Simulation summary

When Hf2WCr3 [R-3m] is calculated with BEEF-vdW, the DOS within ~0.4 eV of E_F is 0.697 states/eV per atom.
We ran r2SCAN+rVV10 on Ge substituting for Al (site 3 of 4) in In3Al4P6As [Cm] (1 in 12) (remark: doubtful) and found that its substitution energy E_sub is 2.19 eV.